Calculated properties

1. TaO2 (space group I4_1/a), [110]–[001] shear strain: +4.5%: PBEsol directionally averaged hole effective mass (harmonic mean) 1.704 m₀, energy relative to the unstrained structure 6.908 meV atom⁻¹, τ_shear 4.219 GPa
2. RbLiH2Br2Cl2 (space group C2), [010] axis strained uniaxially by +2.4%: PBEsol me* 0.41 m₀